Calculated properties

When orthorhombic Hf3PdSb7 in Pmm2 is calculated with r²SCAN, the atomic volume is 23.9 Å³/atom.
We ran r2SCAN+rVV10 on hexagonal MgAlB4 in P6/mmm and found that its atomic volume is 8.9 Å³/atom.